At the r²SCAN level, Ca5Mg2Zn (Pbam) shows a free-carrier plasma frequency of 2.79 eV, a root-mean-square Fermi velocity of 3.47 ×10⁵ m/s, a ρ_0λ product of 23.7 ×10⁻¹⁶ Ω m², a minimum plasma frequency of 2.77 eV, a maximum plasma energy ħω_p of 2.81 eV and a ρλ along the most favorable axis of 22.5 ×10⁻¹⁶ Ω m².